First-principles data

orthorhombic Cu2CdSiS2Te2(110) slab [No. 42], t_film = 11.5 Å
functional: HSE06
surface energy γ: 0.3 J m⁻²